Simulation summary

InP (#216), substitutional Te on the P site at the In-core 90° Shockley partial, Burgers vector 1/6⟨112⟩, line along ⟨110⟩, glide plane (111), core structure: glide set, with the double-period reconstruction, one defect per 16.7 Å of line
functional: HSE06 on r2SCAN geometries
remark: the same calculation in r2SCAN missed its lab check in Si; includes the potential of a charged line, which depends on the cell
segregation energy to the dislocation for charge state +1, sign chosen so that positive means attraction: 0.56 eV

Si (#227), Mn substituting for Si at an undissociated screw dislocation, Burgers vector 1/2⟨110⟩, line along ⟨110⟩, core structure: glide set, reconstructed with a double period, one defect per 15.4 Å of line
functional: HSE06 on r2SCAN geometries
remark: the same calculation in r2SCAN missed its lab check
segregation energy to the dislocation for charge state 0, sign chosen so that positive means attraction: 1.53 eV

SiC (#216), interstitial H at the core of the 30° Shockley partial dislocation with Si core atoms, Burgers vector 1/6⟨112⟩, line along ⟨110⟩, glide plane (111), core structure: glide set, with its core atoms paired along the line, one defect per 12.3 Å of line
functional: DFT (r2SCAN)
remark: this method missed its lab check in Si
segregation energy to the dislocation for charge state +1, sign chosen so that positive means attraction: 1.55 eV

GaAs (F-43m), interstitial Cu at the Ga core of the Frank partial of vacancy type, Burgers vector 1/3⟨111⟩, line along ⟨110⟩, fault plane (111), lowest core structure found, one defect per 16.0 Å of line
functional: HSE06 on r2SCAN geometries
remark: the same calculation in r2SCAN missed its lab check in Si; includes the potential of a charged line, which depends on the cell
segregation energy to the dislocation for charge state +1, sign chosen so that positive means attraction: 0.62 eV

Ge (Fd-3m), interstitial He at the Lomer edge dislocation, Burgers vector 1/2⟨110⟩, line along ⟨110⟩, glide plane (001), core structure: 5/7 ring, one defect per 16.1 Å of line
functional: HSE06 on r2SCAN geometries
remark: the same calculation in r2SCAN missed its lab check in Si; an electronic state is unsure; the crystal between the cell's cores is strongly sheared
segregation energy to the dislocation for charge state 0, sign chosen so that positive means attraction: 0.54 eV

ZnS (#216), copper on the zinc sublattice at the Zn-core 30° Shockley partial dislocation, Burgers vector 1/6⟨112⟩, line along ⟨110⟩, glide plane (111), core structure: glide set, unreconstructed, one defect per 15.2 Å of line
functional: DFT (r2SCAN)
remark: this method missed its lab check in Si; includes the potential of a charged line, which depends on the cell
defect–dislocation binding energy at EF = EV + 0.99 eV, positive for attraction: 1.07 eV
defect–dislocation binding energy at EF = EV + 1.88 eV, positive for attraction: 1.07 eV

GaN (P63mc), Cu on Ga's site at the threading screw (c-type) dislocation, Burgers vector [0001], line along [0001], lowest core structure found, one defect per 10.4 Å of line
functional: HSE06 on r2SCAN geometries
remark: the same calculation in r2SCAN missed its lab check in Si
defect–dislocation binding energy at EF = EV + 1.36 eV, positive for attraction: 3.84 eV
defect–dislocation binding energy at EF = EV + 3.07 eV, positive for attraction: 2.18 eV

AlN (#186), C interstitial at an a-type TED, Burgers vector 1/3⟨11-20⟩, line along [0001], glide plane (1-100), core structure: 4 ring, one defect per 10.0 Å of line
functional: HSE06 on r2SCAN geometries
remark: the same calculation in r2SCAN missed its lab check in Si; the clean core has a lower form, which was corrected for; the core shifts or is rebuilt, so it depends on the defects' spacing
segregation energy to the dislocation for charge state 0, sign chosen so that positive means attraction: 4.95 eV
segregation energy to the dislocation for charge state +2, sign chosen so that positive means attraction: 5.35 eV
segregation energy to the dislocation for charge state +1, sign chosen so that positive means attraction: 4.82 eV
segregation energy to the dislocation for charge state -1, sign chosen so that positive means attraction: 5.73 eV
segregation energy to the dislocation for charge state -2, sign chosen so that positive means attraction: 6.37 eV

CdTe (F-43m), interstitial Cu at the Cd core of the Frank partial of interstitial type, Burgers vector 1/3⟨111⟩, line along ⟨110⟩, fault plane (111), lowest core structure found, one defect per 18.5 Å of line
functional: dielectric-dependent r2SCAN hybrid on r2SCAN geometries
remark: the same calculation in r2SCAN missed its lab check in Si; includes the potential of a charged line, which depends on the cell
segregation energy to the dislocation for charge state +1, sign chosen so that positive means attraction: 0.64 eV

Zr (#194), Au_Zr at the prismatic ⟨a⟩ edge dislocation, Burgers vector b = 1/3⟨11-20⟩, dislocation line ∥ [0001], glide plane (1-100), defect spacing along the line 10.2 Å
functional: DFT-PBEsol
remark: the same calculation in r2SCAN missed its lab check in other metals
segregation energy to the dislocation, sign chosen so that positive means attraction: 0.66 eV

W (#229), Ir_W at a ⟨100⟩-type edge dislocation, b = ⟨100⟩, line direction ⟨011⟩, slip plane (011), defect spacing of 8.9 Å along the line
functional: r2SCAN on PBEsol geometries
remark: this method missed its lab check
segregation energy to the dislocation, sign chosen so that positive means attraction: 2.06 eV